Compound & Symmetry & Case & Theory & Remark & Result \\
\hline
ZnBeCu$_{4}$Ge$_{2}$Se$_{6}$Te$_{2}$ & Pm, #6 & ε$_{biax}$ = +1.6% in the (001) plane & PET-OMat-S (machine-learned potential) & - & energy relative to the unstrained cell 4.122 meV/atom; mean in-plane stress, positive in tension 1.767 GPa \\
chalcopyrite InAgSe$_{2}$ & I$\bar{4}$2d, #122 & ε$_{biax}$ = +1% in the (110) plane & PET-OMAD-S (machine-learned potential) & - & energy relative to the unstrained cell 1.252 meV/atom; mean in-plane stress, positive in tension 0.735 GPa \\
Cu$_{6}$Ni & C2/m, #12 & uniaxial [010] strain of +1.5% & GFN1-xTB (tight binding) & - & energy relative to the unstrained cell 0.481 meV/atom; uniaxial stress, positive in tension 0.548 GPa \\
ordered In$_{0.5}$Ga$_{0.5}$As & P3m1, #156 & (10$\bar{1}$0) in-plane biaxial strain of +2.4%, no out-of-plane cell relaxation & PET-MAD-S 1.6 (machine-learned potential) & - & energy relative to the unstrained cell 12.84 meV/atom; mean in-plane stress, positive in tension 3.159 GPa \\
Fe$_{8}$V & I4/mmm, #139 & ε$_{biax}$ = -0.75% in the (001) plane & MACE-MPA-0 (machine-learned potential) & - & energy relative to the unstrained cell 1.090 meV/atom; mean in-plane stress, positive in tension -1.925 GPa \\
Mo$_{2}$W$_{3}$Ta$_{3}$ & Immm, #71 & uniaxial [001] strain of +2.4% & EAM (force field) & - & energy relative to the unstrained cell 8.543 meV/atom; uniaxial stress, positive in tension 6.960 GPa \\
hexagonal-diamond Ge & - & +3% shear, axes [0001] and [1$\bar{1}$00] & AM05 & - & energy relative to the unstrained cell 2.483 meV/atom; shear stress 1.121 GPa \\
VAuF$_{6}$ & R$\bar{3}$, #148 & uniaxial [0001] strain of +2% & MACE-MPA-0 (machine-learned potential) & - & energy relative to the unstrained cell 0.111 meV/atom; uniaxial stress, positive in tension 0.062 GPa \\
Cu$_{4}$Ni$_{5}$Co & P4/mmm, #123 & uniaxial [100] strain of -0.8% & EAM (force field) & - & energy relative to the unstrained cell 0.483 meV/atom; uniaxial stress, positive in tension -1.741 GPa \\
ordered In$_{0.625}$Ga$_{0.375}$Te & Pm, #6 & ε$_{biax}$ = +1.5% in the (001) plane & DFT (PBEsol) & doubtful & energy relative to the unstrained cell 3.437 meV/atom \\
Mg4WTe3O16 & C2 & -3% biaxial strain in the (001) plane, other dimensions held & DFT (PBEsol) & doubtful: two programs disagree under PBEsol & energy relative to the unstrained cell 22.12 meV/atom \\
Pt$_{4}$Sr$_{3}$BaTe$_{4}$ & C2/m, #12 & uniaxial [010] strain of +0.5% & DFT (PBEsol) & - & energy relative to the unstrained cell 0.152 meV/atom; uniaxial stress, positive in tension 0.395 GPa \\
Ag3PS4 & I-42m & -2% biaxial strain in the (001) plane & PBEsol+D3 & - & energy relative to the unstrained cell 2.032 meV/atom; mean in-plane stress, positive in tension -0.967 GPa \\
Te & P3121 & +1.8% shear strain between [11-20] and [1-100] & DFT (r2SCAN) & - & energy relative to the unstrained cell 0.280 meV/atom; shear stress 0.137 GPa \\
Os2Fe4GaSn & Amm2 & -1.2% biaxial strain in the (010) plane & MACE-MPA-0 (machine-learned potential) & - & energy relative to the unstrained cell 3.041 meV/atom; mean in-plane stress, positive in tension -3.015 GPa \\
Sc$_{4}$P$_{2}$SbAsO$_{16}$ & Immm, #71 & uniaxial [010] strain of -1.2% & SevenNet-l3i5 (machine-learned potential) & - & energy relative to the unstrained cell 1.689 meV/atom; uniaxial stress, positive in tension -4.314 GPa \\